formula  space group  case  functional  remark  result
beta-Si<sub>3</sub>N<sub>4</sub>  P6<sub>3</sub>/m  aluminum atom occupying a silicon lattice site (Al<sub>Si</sub>), charge 0, spin 1/2, about Cs symmetry, nucleus: N with 2 Si at 1.77 Å and 1 Al at 1.91 Å, with the most spin  r2SCAN on HSE06 geometries  -  ¹⁴N nuclear quadrupole coupling constant 3.18 MHz; atomic spin population (Voronoi partitioning) 0.599 electrons
Al1 N1  -  magnesium atom occupying an aluminum lattice site (Mg<sub>Al</sub>), charge 0, spin 1/2, about C3v symmetry, nucleus: N with 3 Al at 1.84 to 1.88 Å and 1 Mg at 1.99 Å, 3.33 Å from the atom with the most spin, mean of 3 alike  hybrid DFT (HSE06)  the sign means little, as η is near 1  ¹⁴N nuclear quadrupole coupling constant -0.53 MHz; nuclear quadrupole coupling asymmetry η 0.97